Simulation summary

- Y3PtCd2 in P-3m1: HSEsol density of states within about 0.2 eV of the Fermi level 0.460 states/eV per atom